Calculated properties

| Compound | Space group | Case | Theory | Remark | Result |
|---|---|---|---|---|---|
| CaCo6Sb4 | P-6m2 | Ge substituting for Sb (9-fold site), 1 in 12 | r2SCAN meta-GGA | doubtful | total spin magnetic moment of the cell 14.55 Bohr magnetons; max. atomic spin moment ms 0.971 Bohr magnetons |
| Ga13C2 | R-3m | - | r2SCAN meta-GGA | - | theoretical band gap 0.00 eV |
| anhydrous magnesium sulfate | No. 31 | Ag substitutional on Mg, 1 of 4 replaced | r2SCAN meta-GGA | - | a-axis lattice constant 6.098 Å; cell parameter along the b axis 4.712 Å; lattice constant c 4.664 Å; average distance from the impurity site to the 6 nearest atoms 2.366 Å; change in cell volume per atom 4.343 % |
| B2 Ga1 In1 N4 | No. 121 | neutral N monovacancy, 32-atom simulation cell, with respect to the elemental phases | PET-OMat-S (machine-learned potential) | - | formation energy E_f 1.13 eV |
| Ba1 La2 O2 | No. 139 | (101) face, film 4.1 angstroms in thickness | MACE-MPA-0 (machine-learned potential) | - | surface formation energy 0.41 J/m² |
| Mn1 N3 Sr3 | No. 176 | - | WC | - | density of states within about 0.4 eV of the Fermi energy 0.460 states/eV per atom; spin polarization near EF 56.13 %; max. atomic spin moment ms 1.155 Bohr magnetons |
| wurtzite gallium monophosphide | No. 186 | Pd substitutional on Ga, 1 of 18 replaced | r2SCAN+D3(BJ) | doubtful: the moment doesn't fit the electron count, so bands are partly filled on this k-mesh | total spin magnetic moment of the cell 1.148 Bohr magnetons; max. atomic spin moment ms 0.280 Bohr magnetons |
| Fe2 Mg1 | No. 227 | Cu substitutional on Mg, 1 of 8 replaced | HSE06 hybrid DFT | - | density of states within about 0.4 eV of the Fermi energy 0.446 states/eV per atom; spin polarization near EF -43.55 %; total spin magnetic moment of the cell 41.35 Bohr magnetons; max. atomic spin moment ms 2.854 Bohr magnetons |
| Cr1 N4 Ti3 | No. 166 | (112̄0) face, film 7.4 angstroms in thickness | HSE06 hybrid DFT | doubtful: it includes the strain energy of another functional's geometry | surface formation energy 2.99 J/m² |
| Ag1 Al3 Ti2 | No. 156 | (112̄0) face, film 7.3 angstroms in thickness | r2SCAN meta-GGA | - | surface formation energy 1.42 J/m² |
| Pb5 S3 Se2 | No. 12 | - | PET-OMat-S (machine-learned potential) | - | Hill shear modulus 24.68 GPa; isotropic Young's modulus in the Voigt–Reuss–Hill (VRH) scheme 63.37 GPa; Voigt-Reuss-Hill Poisson ratio ν_VRH 0.284; polycrystalline longitudinal sound velocity 3.282 km/s; transverse acoustic velocity vT in polycrystalline form 1.804 km/s; θD from the mean sound velocity 196.6 K |
| WIr2Al | P4/mmm | - | HSE12s+SOC | - | theoretical band gap 0.00 eV |
| Al3 As8 B4 In1 | No. 8 | S substitutional on As (site 6 of 8), 1 of 24 replaced | r2SCAN+SOC | doubtful: it includes the strain energy of another functional's geometry | substitutional energy 0.81 eV |
| Bi1 Ti6 Zn1 | No. 200 | neutral Bi-on-Zn antisite, 32 atoms/cell | optPBE-vdW | - | density of states within about 0.4 eV of the Fermi energy 1.458 states/eV per atom |
| Sb1 Sc2 Se1 | No. 166 | - | MACE-MPA-0 (machine-learned potential) | - | second-order elastic constant C44 60.19 GPa; Voigt-Reuss-Hill Poisson ratio ν_VRH 0.235; polycrystalline longitudinal sound velocity 4.777 km/s; transverse acoustic velocity vT in polycrystalline form 2.811 km/s; θD from the mean sound velocity 326.2 K |
| As1 Cu1 Se1 | No. 62 | - | r2SCAN meta-GGA | - | density of states within about 0.4 eV of the Fermi energy 0.129 states/eV per atom |